{"formula": "nickel phosphide (Ni5P2)", "sg": "No. 185", "xc": "r2SCAN", "volume [Å³/atom]": 10.6}
{"formula": "Hf2(CN2)N2", "sg": "No. 164", "xc": "r2SCAN", "elastic constant (C11) [GPa]": 236, "elastic constant (C12) [GPa]": 166, "elastic constant (C13) [GPa]": 117, "elastic constant (C33) [GPa]": 345, "elastic constant (C44) [GPa]": 14.1, "elastic constant (C14) [GPa]": -2.7}